Calculated properties

Within spin-polarised G0W0 from r²SCAN (with PBEsol+U's spin-orbit coupling added), crednerite CuMnO2 (start: r²SCAN) is found to have a band gap by G0W0 from r2SCAN with spin-orbit coupling of 1.58 eV, a splitting of the conduction edge between the spins by G0W0 from r2SCAN with spin-orbit coupling of 0.00 eV and a margin from the conduction edge up to the lowest empty d level by G0W0 from r2SCAN with spin-orbit coupling of 0.00 eV.
GdMo2SiC [Cmcm] was studied in time-dependent r²SCAN, where its main peak of electron energy loss by TDDFT equals 19.3 eV.
Y2Ir2Sn [C2/c] was studied in r²SCAN, where its magnetic moment equals 0.00 μB/atom.
the (100) Zn2AlO2N surface [Cmc21] was studied in r²SCAN, where its surface energy equals 0.97 J/m2.